| Crystal | Space group | Functional | Result |
|---|---|---|---|
| tetragonal Fe<sub>2</sub>HfSc | P4/mmm | r2SCAN meta-GGA | minimum hafnium–iron bond distance d<sub>min</sub> 2.70 Å; minimum scandium–iron bond distance d<sub>min</sub> 2.84 Å |
| tetragonal Ru<sub>2</sub>CaSi<sub>2</sub> | I4/mmm | r2SCAN meta-GGA | minimum ruthenium–silicon bond distance d<sub>min</sub> 2.36 Å; minimum calcium–ruthenium bond distance d<sub>min</sub> 3.19 Å |
| tetragonal PaGaTe | I4/mmm | r2SCAN+rVV10 | shortest Ga–Ga distance 2.95 Å; minimum gallium–protactinium bond distance d<sub>min</sub> 2.99 Å; minimum protactinium–tellurium bond distance d<sub>min</sub> 3.10 Å |
| NiAs-type MnSe | P63/mmc | r2SCAN meta-GGA | minimum manganese–selenium bond distance d<sub>min</sub> 2.70 Å |
| monoclinic Ti<sub>2</sub>K<sub>6</sub>OS<sub>6</sub> | P2<sub>1</sub>/c | r2SCAN+rVV10 | minimum titanium–oxygen bond distance d<sub>min</sub> 1.84 Å; minimum titanium–sulfur bond distance d<sub>min</sub> 2.23 Å; minimum potassium–oxygen bond distance d<sub>min</sub> 2.83 Å; minimum potassium–sulfur bond distance d<sub>min</sub> 3.05 Å |
| hexagonal TiBaTe<sub>3</sub> | P6<sub>3</sub>/mmc | r2SCAN+rVV10 | minimum titanium–tellurium bond distance d<sub>min</sub> 2.77 Å; minimum barium–tellurium bond distance d<sub>min</sub> 3.81 Å |
| KReO4 | I41/a | r2SCAN meta-GGA | minimum rhenium–oxygen bond distance d<sub>min</sub> 1.73 Å; minimum potassium–oxygen bond distance d<sub>min</sub> 2.77 Å |
| tetragonal Pd<sub>3</sub>HfMg<sub>2</sub> | P4/mmm | r2SCAN meta-GGA | minimum magnesium–palladium bond distance d<sub>min</sub> 2.76 Å; minimum hafnium–palladium bond distance d<sub>min</sub> 2.79 Å |